Simulation summary

Nd$_{2}$Zn$_{5}$Sn in Cmcm, No. 63 by r²SCAN (remark: metallic, and in good metals electrons carry most of the heat) -> electron thermal conductivity k$_{e}$ at 300 K (WF law) 13 W m-1 K-1, B/G 1.54, longitudinal sound velocity v$_{L}$ 4.40 km s⁻¹, speed of sound (transverse waves) 2.59 km s⁻¹, mean acoustic wave velocity 2.87 km s⁻¹, Debye temp. 312 K, κ$_{ph}$,min 0.71 W m-1 K-1
CuNb$_{2}$CS$_{2}$ in P3m1, No. 156 by r²SCAN (remark: metallic, and in good metals electrons carry most of the heat) -> electron thermal conductivity k$_{e}$ at 300 K (WF law) 11 W m-1 K-1, B/G 2.13, longitudinal sound velocity v$_{L}$ 6.59 km s⁻¹, speed of sound (transverse waves) 3.54 km s⁻¹, mean acoustic wave velocity 3.95 km s⁻¹, Debye temp. 480 K, κ$_{ph}$,min 1.3 W m-1 K-1